First-principles data

double perovskite Ca2FeMoO6(010) surface, film thickness 5.5 Å by HSE06 -> ionization potential 3.78 eV
YCu2BiO2Se2 (space group P4mm), S substituting for Se (site 1 of 2), 1 in 8 by HSE06 -> energy of substitution -0.08 eV
WAlN2 (space group P3m1, trigonal) by HSE06 -> average DOS within approximately ±0.4 eV of the Fermi level 0.172 states/eV per atom
Li2MnTeO6 (space group C2, monoclinic), neutral vacancy on the lithium sublattice (6-fold site), 30-atom supercell by PBEsol -> net spin magnetic moment per cell 8 μB, largest atomic spin magnetic moment 2.331 μB
ordered Mg0.5Hg0.5S(010) surface (space group Cm, monoclinic), film thickness 7.6 Å by WC -> ionization potential 5.77 eV
YNbAsO (space group P4/nmm), (100) surface, 7.9 Å film by PBEsol -> average DOS within approximately ±0.2 eV of the Fermi level 0.531 states/eV per atom
HfTi4C2N3(001) surface (space group C2/m, monoclinic), film thickness 9.7 Å by r2SCAN+SOC -> calculated E_gap 0.00 eV
Au5Sn (space group R32, rhombohedral), gallium dopant on a gold site (next to 9 Au and 3 Sn), substituted fraction x = 1/20 by r²SCAN (remark: doubtful) -> energy of substitution 0.02 eV
Ga5Al2PAs6 (space group I-4m2, tetragonal), neutral vacancy on the gallium sublattice (site 1 of 3), 28-atom supercell by HSE06 -> calculated largest gap near E_F 1.206 eV, calculated occupied-unoccupied gap 0.000 eV
Ga2Se2Te (space group I41md, tetragonal) by PBEsol -> elastic constant C44 17.78 GPa, ν (Hill average) 0.221, polycrystalline longitudinal elastic wave velocity v_l 2.996 km/s, polycrystalline transverse sound velocity 1.794 km/s, θ_D from the mean sound velocity 194.2 K
WV3Se8, sheet by HSE12s (remark: doubtful: this k-mesh is coarse for a metal) -> E_vac − E_F 5.83 eV
Al3B5N5P3 (space group Cm, monoclinic), neutral vacancy on the boron sublattice (site 1 of 5), 32-atom supercell by DD-PBE0 (remark: doubtful: the cell, or its vacuum, may be too small for this result) -> calculated largest gap near E_F 1.663 eV, net spin magnetic moment per cell 0.500 μB, largest atomic spin magnetic moment 0.084 μB
KMo2O2Cl7 (space group C2/c), Se substituting for Cl (site 4 of 4), 1 in 14 by PBEsol -> net spin magnetic moment per cell 3 μB, largest atomic spin magnetic moment 0.428 μB
Cu3SiTe4 (space group I-42m, tetragonal), neutral vacancy on the tellurium sublattice, 32-atom supercell by HSE06 -> average DOS within approximately ±0.4 eV of the Fermi level 0.330 states/eV per atom
Mg3PtPd(001) surface (space group Cmcm, orthorhombic), film thickness 9.1 Å by PET-MAD-S 1.6 (machine-learned potential) -> surface energy σ 1.14 J/m2
MnFe2CoNi2(110) surface (space group P4mm, tetragonal), film thickness 6.9 Å by PET-OMat-S (machine-learned potential) -> surface energy σ 2.40 J/m2
HfZrPtTe6 (space group P3m1), neutral Te vacancy (site 4 of 6), 36-atom cell by HSE06+D3(BJ) -> average DOS within approximately ±0.4 eV of the Fermi level 0.230 states/eV per atom
Lu2Ge2O7 (space group C2/m) by HISS -> calculated largest gap near E_F 6.753 eV, calculated occupied-unoccupied gap 6.753 eV
Cs2GeI4(100) surface (space group I4/mmm, tetragonal), film thickness 8.7 Å by HSE06 -> CBM depth below vacuum 3.55 eV
Rb2CaThSe4 (space group P2/m, monoclinic), neutral thorium interstitial, 32-atom supercell by TASK -> net spin magnetic moment per cell 2 μB, largest atomic spin magnetic moment 0.356 μB
Fe11Si5 (space group Pm-3m, cubic) by r2SCAN+rVV10 -> average DOS within approximately ±0.4 eV of the Fermi level 0.713 states/eV per atom, spin polarization near the Fermi level -8.97 %, largest atomic spin magnetic moment 2.825 μB
ordered Ba0.5Sr0.5AgAs0.5Sb0.5 (space group Imm2, orthorhombic) by r²SCAN -> mean atomic volume 28.4 Å³/atom
InGa3P4 (space group Amm2), N substituting for P (next to 4 Ga), 1 in 16 by HSE06 (remark: doubtful: it includes the strain energy of another functional's geometry) -> energy of substitution 1.89 eV
Hf2TiS5Se (space group Cm, monoclinic) by SCAN+rVV10 -> mean atomic volume 21.7 Å³/atom
Ru2PtAg (space group R3m), (11-20) surface, 5.4 Å film by r²SCAN -> avg. NN distance r_NN 2.582 Å, z_max − z_min of the slab's atomic positions 4.332 Å, min. internuclear distance 2.467 Å
AgZnGaSe3 (space group Cm, monoclinic), neutral selenium-on-silver antisite defect, relative to the pure elements, supercell of 36 atoms by r²SCAN -> E_form 1.94 eV
YbCuBi (space group Cmc21, orthorhombic) by mBEEF -> average DOS within approximately ±0.4 eV of the Fermi level 0.085 states/eV per atom
InGa5N5As (space group Cm, monoclinic), neutral copper at an interstitial site, relative to the pure elements, supercell of 36 atoms by HSE06 (remark: doubtful: it includes the strain energy of another functional's geometry) -> E_form 2.61 eV
Co2Pd6Ni (space group Fmmm), (001) surface, 11.4 Å film by r²SCAN -> average DOS within approximately ±0.2 eV of the Fermi level 0.960 states/eV per atom, spin polarization near the Fermi level -66.16 %, largest atomic spin magnetic moment 2.353 μB
V2CdCl6 (space group C2/m, monoclinic), free-standing 2D crystal, 1 monolayer by rVV10 (remark: not the ground state) -> conduction-band effective mass 0.75 m₀
Ca3CuRhO6 (space group C2/c, monoclinic), neutral lithium at an interstitial site, 44-atom supercell by PBEsol (remark: doubtful) -> net spin magnetic moment per cell 1 μB
Au5In6Sb4 (space group P1), neutral In-on-Au antisite (site 4 of 5), 30-atom cell, from the pure elements by PET-OMat-S (machine-learned potential) -> E_form 0.85 eV